Simulation summary

Compound & Symmetry & System & Functional & Remark & Ionization potential (IP) [eV] \\
\hline
(100)-oriented orthorhombic ordered Cd₀.₄Zn₀.₆S₀.₆Se₀.₄ surface & Imm2 & 4.0 Å film & WC & - & 5.8 \\
ZrBrCl & - & Se incorporated on the Cl sublattice in a sheet, 12.5% Se & GGA-PBEsol & doubtful & 4.5 \\